Computed values

orthorhombic Cs2ZrBi2 (Ibam), temperature: 300
functional: DFT-r2SCAN
largest principal value of the r2SCAN BTE lattice thermal conductivity tensor at 300 K: 1.06 W m⁻¹ K⁻¹
lattice contribution to the thermal conductivity at 300 K (directional average, single isotope per element, r2SCAN + BTE): 0.54 W m⁻¹ K⁻¹
τ_4ph⁻¹/τ_tot⁻¹ for heat-carrying modes (r2SCAN-BTE, T = 300 K): 21.8 %
phonon mean-free-path at a normalised accumulated thermal conductivity of 0.5 at 300 K (Peierls–Boltzmann equation, r²SCAN): 9.3 nm
κ_lat along the a axis at 300 K from the phonon Boltzmann equation in r2SCAN: 0.30 W m⁻¹ K⁻¹
lattice thermal conductivity along the b axis at 300 K (BTE, r2SCAN): 0.23 W m⁻¹ K⁻¹

Tm2SnS5 (Imm2), temperature: 300
functional: DFT-r2SCAN
largest principal value of the r2SCAN BTE lattice thermal conductivity tensor at 300 K: 7.64 W m⁻¹ K⁻¹
lattice contribution to the thermal conductivity at 300 K (directional average, single isotope per element, r2SCAN + BTE): 4.65 W m⁻¹ K⁻¹
τ_4ph⁻¹/τ_tot⁻¹ for heat-carrying modes (r2SCAN-BTE, T = 300 K): 16.6 %
phonon mean-free-path at a normalised accumulated thermal conductivity of 0.5 at 300 K (Peierls–Boltzmann equation, r²SCAN): 38.2 nm
κ_lat along the a axis at 300 K from the phonon Boltzmann equation in r2SCAN: 7.64 W m⁻¹ K⁻¹
lattice thermal conductivity along the b axis at 300 K (BTE, r2SCAN): 2.20 W m⁻¹ K⁻¹

Pb2HfSe4 (Pbam), temperature: 300
functional: r2SCAN+rVV10
largest principal value of the r2SCAN BTE lattice thermal conductivity tensor at 300 K: 1.35 W m⁻¹ K⁻¹
lattice contribution to the thermal conductivity at 300 K (directional average, single isotope per element, r2SCAN + BTE): 0.88 W m⁻¹ K⁻¹
τ_4ph⁻¹/τ_tot⁻¹ for heat-carrying modes (r2SCAN-BTE, T = 300 K): 10.2 %
phonon mean-free-path at a normalised accumulated thermal conductivity of 0.5 at 300 K (Peierls–Boltzmann equation, r²SCAN): 5.9 nm
κ_lat along the a axis at 300 K from the phonon Boltzmann equation in r2SCAN: 0.65 W m⁻¹ K⁻¹
lattice thermal conductivity along the b axis at 300 K (BTE, r2SCAN): 0.64 W m⁻¹ K⁻¹

monoclinic Sr2LaNb4SbO8 (P21/m), temperature: 300
functional: DFT-r2SCAN
largest principal value of the r2SCAN BTE lattice thermal conductivity tensor at 300 K: 12.87 W m⁻¹ K⁻¹
lattice contribution to the thermal conductivity at 300 K (directional average, single isotope per element, r2SCAN + BTE): 8.99 W m⁻¹ K⁻¹
τ_4ph⁻¹/τ_tot⁻¹ for heat-carrying modes (r2SCAN-BTE, T = 300 K): 4.3 %
phonon mean-free-path at a normalised accumulated thermal conductivity of 0.5 at 300 K (Peierls–Boltzmann equation, r²SCAN): 21.9 nm
κ_lat along the a axis at 300 K from the phonon Boltzmann equation in r2SCAN: 12.87 W m⁻¹ K⁻¹
lattice thermal conductivity along the b axis at 300 K (BTE, r2SCAN): 12.45 W m⁻¹ K⁻¹

hexagonal LaNiAsO6 (P-6c2)
functional: DFT-r2SCAN
largest principal value of the r2SCAN BTE lattice thermal conductivity tensor at 300 K: 15.92 W m⁻¹ K⁻¹
r2SCAN lattice thermal conductivity to linear CTE ratio κL/α at 300 K: 3.47 MW/m

BaMg5As4 (P-3m1)
functional: DFT-r2SCAN
largest principal value of the r2SCAN BTE lattice thermal conductivity tensor at 300 K: 1.45 W m⁻¹ K⁻¹

cubic magnesium orthosilicate (Fd-3m), temperature: 300
functional: DFT-r2SCAN
largest principal value of the r2SCAN BTE lattice thermal conductivity tensor at 300 K: 33.36 W m⁻¹ K⁻¹
lattice contribution to the thermal conductivity at 300 K (directional average, single isotope per element, r2SCAN + BTE): 34.63 W m⁻¹ K⁻¹
τ_4ph⁻¹/τ_tot⁻¹ for heat-carrying modes (r2SCAN-BTE, T = 300 K): 3.4 %
phonon mean-free-path at a normalised accumulated thermal conductivity of 0.5 at 300 K (Peierls–Boltzmann equation, r²SCAN): 61.9 nm
κ_lat along the a axis at 300 K from the phonon Boltzmann equation in r2SCAN: 33.36 W m⁻¹ K⁻¹
lattice thermal conductivity along the b axis at 300 K (BTE, r2SCAN): 33.36 W m⁻¹ K⁻¹
experimental value: Mg2SiO4 (forsterite, Pnma): thermal conductivity = 4.8 W/(m K) (298 K, average of literature measurements, mostly 20-35 C)

TiVO3 (R3c), temperature: 300
functional: DFT-r2SCAN
remark: without scattering by spins
largest principal value of the r2SCAN BTE lattice thermal conductivity tensor at 300 K: 19.05 W m⁻¹ K⁻¹
lattice contribution to the thermal conductivity at 300 K (directional average, single isotope per element, r2SCAN + BTE): 16.34 W m⁻¹ K⁻¹
κ_lat along the a axis at 300 K from the phonon Boltzmann equation in r2SCAN: 14.86 W m⁻¹ K⁻¹
lattice thermal conductivity along the b axis at 300 K (BTE, r2SCAN): 14.86 W m⁻¹ K⁻¹
c-axis lattice thermal conductivity at 300 K from the Boltzmann transport equation with r2SCAN: 19.05 W m⁻¹ K⁻¹

rhombohedral scandium aluminate (R3m), temperature: 300, grain: 1
functional: DFT-r2SCAN
largest principal value of the r2SCAN BTE lattice thermal conductivity tensor at 300 K: 22.46 W m⁻¹ K⁻¹
lattice contribution to the thermal conductivity at 300 K (directional average, single isotope per element, r2SCAN + BTE): 21.16 W m⁻¹ K⁻¹
τ_4ph⁻¹/τ_tot⁻¹ for heat-carrying modes (r2SCAN-BTE, T = 300 K): 5.0 %
phonon mean-free-path at a normalised accumulated thermal conductivity of 0.5 at 300 K (Peierls–Boltzmann equation, r²SCAN): 55.4 nm
κ_lat along the a axis at 300 K from the phonon Boltzmann equation in r2SCAN: 22.46 W m⁻¹ K⁻¹
lattice thermal conductivity along the b axis at 300 K (BTE, r2SCAN): 22.46 W m⁻¹ K⁻¹

CrSiS3 (C2/m), temperature: 300
functional: r2SCAN+rVV10
remark: without scattering by spins
largest principal value of the r2SCAN BTE lattice thermal conductivity tensor at 300 K: 49.24 W m⁻¹ K⁻¹
lattice contribution to the thermal conductivity at 300 K (directional average, single isotope per element, r2SCAN + BTE): 33.57 W m⁻¹ K⁻¹
κ_lat along the a axis at 300 K from the phonon Boltzmann equation in r2SCAN: 49.24 W m⁻¹ K⁻¹
lattice thermal conductivity along the b axis at 300 K (BTE, r2SCAN): 46.62 W m⁻¹ K⁻¹
c-axis lattice thermal conductivity at 300 K from the Boltzmann transport equation with r2SCAN: 7.20 W m⁻¹ K⁻¹

tetragonal ZnGa2GeN4 (I-42m), temperature: 300, grain: 20
functional: DFT-r2SCAN
largest principal value of the r2SCAN BTE lattice thermal conductivity tensor at 300 K: 91.90 W m⁻¹ K⁻¹
lattice contribution to the thermal conductivity at 300 K (directional average, single isotope per element, r2SCAN + BTE): 98.09 W m⁻¹ K⁻¹
τ_4ph⁻¹/τ_tot⁻¹ for heat-carrying modes (r2SCAN-BTE, T = 300 K): 3.4 %
phonon mean-free-path at a normalised accumulated thermal conductivity of 0.5 at 300 K (Peierls–Boltzmann equation, r²SCAN): 352.8 nm
κ_lat along the a axis at 300 K from the phonon Boltzmann equation in r2SCAN: 86.96 W m⁻¹ K⁻¹
lattice thermal conductivity along the b axis at 300 K (BTE, r2SCAN): 86.96 W m⁻¹ K⁻¹

trigonal MgZn2O3 (P3m1), temperature: 300
functional: DFT-r2SCAN
largest principal value of the r2SCAN BTE lattice thermal conductivity tensor at 300 K: 40.50 W m⁻¹ K⁻¹
lattice contribution to the thermal conductivity at 300 K (directional average, single isotope per element, r2SCAN + BTE): 39.73 W m⁻¹ K⁻¹
τ_4ph⁻¹/τ_tot⁻¹ for heat-carrying modes (r2SCAN-BTE, T = 300 K): 7.4 %
phonon mean-free-path at a normalised accumulated thermal conductivity of 0.5 at 300 K (Peierls–Boltzmann equation, r²SCAN): 76.4 nm
κ_lat along the a axis at 300 K from the phonon Boltzmann equation in r2SCAN: 40.50 W m⁻¹ K⁻¹
lattice thermal conductivity along the b axis at 300 K (BTE, r2SCAN): 40.50 W m⁻¹ K⁻¹

orthorhombic beryllium aluminate (Pnma), temperature: 300
functional: DFT-r2SCAN
largest principal value of the r2SCAN BTE lattice thermal conductivity tensor at 300 K: 34.84 W m⁻¹ K⁻¹
lattice contribution to the thermal conductivity at 300 K (directional average, single isotope per element, r2SCAN + BTE): 28.97 W m⁻¹ K⁻¹
τ_4ph⁻¹/τ_tot⁻¹ for heat-carrying modes (r2SCAN-BTE, T = 300 K): 2.9 %
phonon mean-free-path at a normalised accumulated thermal conductivity of 0.5 at 300 K (Peierls–Boltzmann equation, r²SCAN): 48.5 nm
κ_lat along the a axis at 300 K from the phonon Boltzmann equation in r2SCAN: 20.65 W m⁻¹ K⁻¹
lattice thermal conductivity along the b axis at 300 K (BTE, r2SCAN): 30.85 W m⁻¹ K⁻¹
experimental value: thermal conductivity = 0.23 W/(cm K) (alexandrite, 300 K)

tetragonal Cd4BeTe5 (I-4)
functional: r2SCAN+rVV10
largest principal value of the r2SCAN BTE lattice thermal conductivity tensor at 300 K: 3.84 W m⁻¹ K⁻¹

behierite (tantalum borate), temperature: 300
functional: DFT-r2SCAN
largest principal value of the r2SCAN BTE lattice thermal conductivity tensor at 300 K: 52.17 W m⁻¹ K⁻¹
lattice contribution to the thermal conductivity at 300 K (directional average, single isotope per element, r2SCAN + BTE): 46.31 W m⁻¹ K⁻¹
τ_4ph⁻¹/τ_tot⁻¹ for heat-carrying modes (r2SCAN-BTE, T = 300 K): 2.2 %
phonon mean-free-path at a normalised accumulated thermal conductivity of 0.5 at 300 K (Peierls–Boltzmann equation, r²SCAN): 191.0 nm
κ_lat along the a axis at 300 K from the phonon Boltzmann equation in r2SCAN: 43.13 W m⁻¹ K⁻¹
lattice thermal conductivity along the b axis at 300 K (BTE, r2SCAN): 43.13 W m⁻¹ K⁻¹

orthorhombic Cd2ZnO3 (Imm2)
functional: DFT-r2SCAN
largest principal value of the r2SCAN BTE lattice thermal conductivity tensor at 300 K: 12.37 W m⁻¹ K⁻¹
relative increase in r²SCAN κ_lat at T = 300 K on removing phonon-isotope scattering: 2.9 %

tetragonal ZnBeSe2 (I-42d), temperature: 300
functional: r2SCAN+rVV10
largest principal value of the r2SCAN BTE lattice thermal conductivity tensor at 300 K: 18.78 W m⁻¹ K⁻¹
lattice contribution to the thermal conductivity at 300 K (directional average, single isotope per element, r2SCAN + BTE): 19.98 W m⁻¹ K⁻¹
τ_4ph⁻¹/τ_tot⁻¹ for heat-carrying modes (r2SCAN-BTE, T = 300 K): 8.3 %
phonon mean-free-path at a normalised accumulated thermal conductivity of 0.5 at 300 K (Peierls–Boltzmann equation, r²SCAN): 176.9 nm
κ_lat along the a axis at 300 K from the phonon Boltzmann equation in r2SCAN: 18.78 W m⁻¹ K⁻¹
lattice thermal conductivity along the b axis at 300 K (BTE, r2SCAN): 18.78 W m⁻¹ K⁻¹

zinc blende aluminum nitride, temperature: 300
functional: DFT-r2SCAN
largest principal value of the r2SCAN BTE lattice thermal conductivity tensor at 300 K: 312.63 W m⁻¹ K⁻¹
lattice contribution to the thermal conductivity at 300 K (directional average, single isotope per element, r2SCAN + BTE): 312.96 W m⁻¹ K⁻¹
τ_4ph⁻¹/τ_tot⁻¹ for heat-carrying modes (r2SCAN-BTE, T = 300 K): 2.0 %
phonon mean-free-path at a normalised accumulated thermal conductivity of 0.5 at 300 K (Peierls–Boltzmann equation, r²SCAN): 170.2 nm
κ_lat along the a axis at 300 K from the phonon Boltzmann equation in r2SCAN: 312.63 W m⁻¹ K⁻¹
lattice thermal conductivity along the b axis at 300 K (BTE, r2SCAN): 312.63 W m⁻¹ K⁻¹
experimental value: AlN (hexagonal, P63mc): thermal conductivity = 285 W/(m K)

Be2SiO4 (I-4), temperature: 300
functional: DFT-r2SCAN
largest principal value of the r2SCAN BTE lattice thermal conductivity tensor at 300 K: 85.88 W m⁻¹ K⁻¹
lattice contribution to the thermal conductivity at 300 K (directional average, single isotope per element, r2SCAN + BTE): 84.37 W m⁻¹ K⁻¹
τ_4ph⁻¹/τ_tot⁻¹ for heat-carrying modes (r2SCAN-BTE, T = 300 K): 1.7 %
phonon mean-free-path at a normalised accumulated thermal conductivity of 0.5 at 300 K (Peierls–Boltzmann equation, r²SCAN): 98.2 nm
κ_lat along the a axis at 300 K from the phonon Boltzmann equation in r2SCAN: 85.88 W m⁻¹ K⁻¹
lattice thermal conductivity along the b axis at 300 K (BTE, r2SCAN): 85.88 W m⁻¹ K⁻¹

Ba2Y2O5 (C2/m)
functional: DFT-r2SCAN
largest principal value of the r2SCAN BTE lattice thermal conductivity tensor at 300 K: 5.34 W m⁻¹ K⁻¹

trigonal AgCuSc2Te4 (P3m1), temperature: 300
functional: DFT-r2SCAN
largest principal value of the r2SCAN BTE lattice thermal conductivity tensor at 300 K: 1.79 W m⁻¹ K⁻¹
lattice contribution to the thermal conductivity at 300 K (directional average, single isotope per element, r2SCAN + BTE): 1.50 W m⁻¹ K⁻¹
τ_4ph⁻¹/τ_tot⁻¹ for heat-carrying modes (r2SCAN-BTE, T = 300 K): 15.5 %
phonon mean-free-path at a normalised accumulated thermal conductivity of 0.5 at 300 K (Peierls–Boltzmann equation, r²SCAN): 30.8 nm
κ_lat along the a axis at 300 K from the phonon Boltzmann equation in r2SCAN: 1.79 W m⁻¹ K⁻¹
lattice thermal conductivity along the b axis at 300 K (BTE, r2SCAN): 1.79 W m⁻¹ K⁻¹

tetragonal Al2TeO6 (P42/mnm), temperature: 300, grain: 20
functional: DFT-r2SCAN
largest principal value of the r2SCAN BTE lattice thermal conductivity tensor at 300 K: 36.09 W m⁻¹ K⁻¹
lattice contribution to the thermal conductivity at 300 K (directional average, single isotope per element, r2SCAN + BTE): 33.90 W m⁻¹ K⁻¹
τ_4ph⁻¹/τ_tot⁻¹ for heat-carrying modes (r2SCAN-BTE, T = 300 K): 1.8 %
phonon mean-free-path at a normalised accumulated thermal conductivity of 0.5 at 300 K (Peierls–Boltzmann equation, r²SCAN): 97.4 nm
κ_lat along the a axis at 300 K from the phonon Boltzmann equation in r2SCAN: 31.03 W m⁻¹ K⁻¹
lattice thermal conductivity along the b axis at 300 K (BTE, r2SCAN): 31.03 W m⁻¹ K⁻¹

BiTa3S6 (P6322), temperature: 300
functional: DFT-r2SCAN
remark: without scattering by electrons
largest principal value of the r2SCAN BTE lattice thermal conductivity tensor at 300 K: 10.78 W m⁻¹ K⁻¹
lattice contribution to the thermal conductivity at 300 K (directional average, single isotope per element, r2SCAN + BTE): 8.05 W m⁻¹ K⁻¹
κ_lat along the a axis at 300 K from the phonon Boltzmann equation in r2SCAN: 10.78 W m⁻¹ K⁻¹
lattice thermal conductivity along the b axis at 300 K (BTE, r2SCAN): 10.78 W m⁻¹ K⁻¹
c-axis lattice thermal conductivity at 300 K from the Boltzmann transport equation with r2SCAN: 2.45 W m⁻¹ K⁻¹

monoclinic Be2GeSiP4 (Pc), temperature: 300
functional: DFT-r2SCAN
largest principal value of the r2SCAN BTE lattice thermal conductivity tensor at 300 K: 65.75 W m⁻¹ K⁻¹
lattice contribution to the thermal conductivity at 300 K (directional average, single isotope per element, r2SCAN + BTE): 70.90 W m⁻¹ K⁻¹
τ_4ph⁻¹/τ_tot⁻¹ for heat-carrying modes (r2SCAN-BTE, T = 300 K): 4.3 %
phonon mean-free-path at a normalised accumulated thermal conductivity of 0.5 at 300 K (Peierls–Boltzmann equation, r²SCAN): 572.6 nm
κ_lat along the a axis at 300 K from the phonon Boltzmann equation in r2SCAN: 59.39 W m⁻¹ K⁻¹
lattice thermal conductivity along the b axis at 300 K (BTE, r2SCAN): 63.68 W m⁻¹ K⁻¹

AuAsTe (C2/c), temperature: 300
functional: r2SCAN+rVV10
largest principal value of the r2SCAN BTE lattice thermal conductivity tensor at 300 K: 4.98 W m⁻¹ K⁻¹
lattice contribution to the thermal conductivity at 300 K (directional average, single isotope per element, r2SCAN + BTE): 3.73 W m⁻¹ K⁻¹
τ_4ph⁻¹/τ_tot⁻¹ for heat-carrying modes (r2SCAN-BTE, T = 300 K): 8.7 %
phonon mean-free-path at a normalised accumulated thermal conductivity of 0.5 at 300 K (Peierls–Boltzmann equation, r²SCAN): 44.2 nm
κ_lat along the a axis at 300 K from the phonon Boltzmann equation in r2SCAN: 4.54 W m⁻¹ K⁻¹
lattice thermal conductivity along the b axis at 300 K (BTE, r2SCAN): 1.88 W m⁻¹ K⁻¹

tetragonal Be2SnSiP4 (P-4m2), temperature: 300, grain: 20
functional: DFT-r2SCAN
largest principal value of the r2SCAN BTE lattice thermal conductivity tensor at 300 K: 67.97 W m⁻¹ K⁻¹
lattice contribution to the thermal conductivity at 300 K (directional average, single isotope per element, r2SCAN + BTE): 57.61 W m⁻¹ K⁻¹
τ_4ph⁻¹/τ_tot⁻¹ for heat-carrying modes (r2SCAN-BTE, T = 300 K): 5.3 %
phonon mean-free-path at a normalised accumulated thermal conductivity of 0.5 at 300 K (Peierls–Boltzmann equation, r²SCAN): 130.4 nm
κ_lat along the a axis at 300 K from the phonon Boltzmann equation in r2SCAN: 67.97 W m⁻¹ K⁻¹
lattice thermal conductivity along the b axis at 300 K (BTE, r2SCAN): 67.97 W m⁻¹ K⁻¹

Mg2Sn2AsP3 (C2)
functional: r2SCAN+rVV10
largest principal value of the r2SCAN BTE lattice thermal conductivity tensor at 300 K: 16.09 W m⁻¹ K⁻¹
κL enhancement of the isotopically pure crystal over natural abundance at 300 K in r2SCAN with van der Waals interactions: 3.7 %

monoclinic ZrTa2O7 (C2), temperature: 300
functional: DFT-r2SCAN
largest principal value of the r2SCAN BTE lattice thermal conductivity tensor at 300 K: 10.45 W m⁻¹ K⁻¹
lattice contribution to the thermal conductivity at 300 K (directional average, single isotope per element, r2SCAN + BTE): 8.10 W m⁻¹ K⁻¹
τ_4ph⁻¹/τ_tot⁻¹ for heat-carrying modes (r2SCAN-BTE, T = 300 K): 8.0 %
phonon mean-free-path at a normalised accumulated thermal conductivity of 0.5 at 300 K (Peierls–Boltzmann equation, r²SCAN): 17.1 nm
κ_lat along the a axis at 300 K from the phonon Boltzmann equation in r2SCAN: 10.45 W m⁻¹ K⁻¹
lattice thermal conductivity along the b axis at 300 K (BTE, r2SCAN): 10.24 W m⁻¹ K⁻¹

RbNaMgCl4 (Pnma), temperature: 300
functional: DFT-r2SCAN
largest principal value of the r2SCAN BTE lattice thermal conductivity tensor at 300 K: 0.70 W m⁻¹ K⁻¹
lattice contribution to the thermal conductivity at 300 K (directional average, single isotope per element, r2SCAN + BTE): 0.58 W m⁻¹ K⁻¹
τ_4ph⁻¹/τ_tot⁻¹ for heat-carrying modes (r2SCAN-BTE, T = 300 K): 16.2 %
phonon mean-free-path at a normalised accumulated thermal conductivity of 0.5 at 300 K (Peierls–Boltzmann equation, r²SCAN): 10.0 nm
κ_lat along the a axis at 300 K from the phonon Boltzmann equation in r2SCAN: 0.49 W m⁻¹ K⁻¹
lattice thermal conductivity along the b axis at 300 K (BTE, r2SCAN): 0.52 W m⁻¹ K⁻¹

Be2PN3 (Imm2), temperature: 300
functional: DFT-r2SCAN
largest principal value of the r2SCAN BTE lattice thermal conductivity tensor at 300 K: 292.11 W m⁻¹ K⁻¹
lattice contribution to the thermal conductivity at 300 K (directional average, single isotope per element, r2SCAN + BTE): 192.92 W m⁻¹ K⁻¹
τ_4ph⁻¹/τ_tot⁻¹ for heat-carrying modes (r2SCAN-BTE, T = 300 K): 2.8 %
phonon mean-free-path at a normalised accumulated thermal conductivity of 0.5 at 300 K (Peierls–Boltzmann equation, r²SCAN): 138.1 nm
κ_lat along the a axis at 300 K from the phonon Boltzmann equation in r2SCAN: 292.11 W m⁻¹ K⁻¹
lattice thermal conductivity along the b axis at 300 K (BTE, r2SCAN): 145.70 W m⁻¹ K⁻¹

orthorhombic GdMgRuB6 (Pbam), temperature: 300
functional: DFT-r2SCAN
remark: without scattering by spins
largest principal value of the r2SCAN BTE lattice thermal conductivity tensor at 300 K: 40.38 W m⁻¹ K⁻¹
lattice contribution to the thermal conductivity at 300 K (directional average, single isotope per element, r2SCAN + BTE): 35.61 W m⁻¹ K⁻¹
κ_lat along the a axis at 300 K from the phonon Boltzmann equation in r2SCAN: 26.79 W m⁻¹ K⁻¹
lattice thermal conductivity along the b axis at 300 K (BTE, r2SCAN): 27.14 W m⁻¹ K⁻¹
c-axis lattice thermal conductivity at 300 K from the Boltzmann transport equation with r2SCAN: 40.38 W m⁻¹ K⁻¹

tetragonal CdBe4Te5 (P-4m2), temperature: 300
functional: r2SCAN+rVV10
largest principal value of the r2SCAN BTE lattice thermal conductivity tensor at 300 K: 14.17 W m⁻¹ K⁻¹
lattice contribution to the thermal conductivity at 300 K (directional average, single isotope per element, r2SCAN + BTE): 12.28 W m⁻¹ K⁻¹
τ_4ph⁻¹/τ_tot⁻¹ for heat-carrying modes (r2SCAN-BTE, T = 300 K): 10.0 %
phonon mean-free-path at a normalised accumulated thermal conductivity of 0.5 at 300 K (Peierls–Boltzmann equation, r²SCAN): 56.2 nm
κ_lat along the a axis at 300 K from the phonon Boltzmann equation in r2SCAN: 14.17 W m⁻¹ K⁻¹
lattice thermal conductivity along the b axis at 300 K (BTE, r2SCAN): 14.17 W m⁻¹ K⁻¹